DFT results

Calculations on MoY2LiO6 in P2_1/c with hybrid DFT (HSE06) yield a computed VBM–CBM gap of 1.78 eV.
With r2SCAN+rVV10, we obtain for Hg2TeS in I-42d a bulk modulus B0 of 51 GPa.
With DFT (r2SCAN), we obtain for SnHf4C2S in P-6m2 a reflectance at a wavelength of 450 nm of 44 %, a reflectance at a wavelength of 550 nm of 47 %, a reflectance at a wavelength of 633 nm of 54 % and a reflectance at a wavelength of 650 nm of 54 %.
With DFT (r2SCAN), we obtain for Ca2Ag in C2/m a L* value of 88, a CIELAB a* (+ red, − green) of 2, a yellowness (b*) of 5 and a chroma in the CIE L*a*b* colour space of 6.
With hybrid DFT (HSE06), we obtain for Au4KRbAs2 in I-4 a computed minimum direct energy gap of 1.08 eV, a bandgap calculated with spin–orbit coupling (SOC) of 0.78 eV and a computed min. direct gap (incl. SOC) of 0.95 eV.
With DFT (r2SCAN), we obtain for SnPd5Li2 in I4/mmm a partial DOS of Pd 4d states at EF per eV and Pd atom of 0.30, a partial DOS of Sn 5s states at EF per eV and Sn atom of 0.060 and a partial DOS of Sn 5p states at EF per eV and Sn atom of 0.35.
Calculations on EuCaNa2F8 in I-4m2 with DFT (r2SCAN) yield a μ0M of 0.37 T.
Calculations on KSmP2S6 in P21 with DFT (r2SCAN) yield a potassium electric field gradient (Vzz) of 0.54 ×10²¹ V/m², a K quadrupolar asymmetry parameter ηQ of 0.67, a K quadrupolar coupling constant CQ (absolute value) of 0.786 MHz and a K NQR frequency ν_NQR (highest line) of 0.421 MHz.
Calculations on Ba2ReO6H in Cm with r2SCAN + spin-orbit coupling yield a SOC-induced valence-band spin splitting of 0.00 meV, a spin-splitting energy ΔE (CB) of 8 meV and a conduction-band spin-splitting coefficient α of 0.13 eV Å.
Calculations on C12H22O4 in P-1 with r2SCAN+rVV10 shifted to the HSE06 gap yield a photon energy hν at the 1 per micron onset of direct absorption of 7.05 eV, a computed onset energy in excess of the band gap Eg of 0.19 eV, a photon energy hν at the 10 per micron onset of direct absorption of 8.81 eV, a coefficient of direct absorption for 589 nm light of 0.00 per μm and an ideal solar cell efficiency for a 0.5 μm thick absorber with direct absorption only of 0.0 %.
Calculations on Mg2EuSi2 in I4/mmm with DFT (r2SCAN) yield a ΔHf of -0.42 eV/atom.
With r2SCAN+rVV10, we obtain for SbAs (antimony arsenide) in R3m an As quadrupolar coupling constant CQ (absolute value) of 24.9 MHz and an As NQR frequency ν_NQR (highest line) of 12.4 MHz.
Calculations on SnScCuTe3 in Pnma with r2SCAN+rVV10 yield an energy separation ΔE to the next valence band of 0.07 eV.
Calculations on Ca6Ge2O in Fm-3m with DFT (r2SCAN) yield an average Bader volume per Ca atom of 15.6 Å3, an average Bader volume per Ge atom of 49.4 Å3 and an average Bader volume per O atom of 15.3 Å3.
Calculations on AuPd2Mg in P4/mmm with DFT (r2SCAN) yield a partial DOS of Pd 4d states at EF per eV and Pd atom of 0.39 and a partial DOS of Au 5d states at EF per eV and Au atom of 0.086.
With DFT (r2SCAN), we obtain for Zn11RhSr in C2/m an absorption cross section per unit volume of a small sphere in water from 400 to 700 nm of 14 μm²/μm³ and an absorption cross section per unit volume of a small sphere in water from 700 to 1350 nm of 3.2 μm²/μm³.
With r2SCAN+rVV10, we obtain for Cu12Ba4Rb6Se13 in Im-3 a conduction-band effective mass of 0.22 m_0.
Calculations on AuYO3 in P2_1/m with DFT (r2SCAN) yield a volume of 12.8 Å³ per atom.
Calculations on Al6ZnAg3 in P-3m1 with DFT (r2SCAN) yield a zinc electric field gradient (Vzz) of -2.59 ×10²¹ V/m², a Zn quadrupolar asymmetry parameter ηQ of 0.00, a Zn quadrupolar coupling constant CQ (absolute value) of 7.64 MHz and a Zn NQR frequency ν_NQR (highest line) of 2.29 MHz.
Calculations on Al4Ni2HfLa in Amm2 with DFT (r2SCAN) yield a real dielectric function ε1(633 nm) of -0.85 and an imaginary part of the dielectric function at 633 nm of 24.
Calculations on Li2FrP in Pmmn with r2SCAN+rVV10 shifted to the HSE06 gap yield a refractive index na at 589 nm of 2.65, an index of refraction for b-polarized light (589 nm) of 2.85 and a refractive index at 589 nm for light polarized along c of 3.21.
With DFT (r2SCAN), we obtain for Zr2GeSi in P2_1/m an interband contribution to ε2 at 3 eV of 14 and an interband contribution to ε2 at 5 eV of 11.
With r2SCAN+rVV10, we obtain for In2K3RbBr6 in C2/m a m*h (25° off [10−1]) of 3.2 m_0, a m*h (16° off [101]) of 7.4 m_0 and an effective hole mass parallel to b of 8.2 m_0.
Calculations on Ca2RhPd3Sn4 in P-4m2 with DFT (r2SCAN) yield a shear modulus of 21.3 GPa, a Young's modulus of elasticity of 59.1 GPa, a Poisson coefficient of 0.39, a density ρ of 7.41 g/cm³, a bulk modulus of elasticity of 82.3 GPa and a universal anisotropic index of 0.47.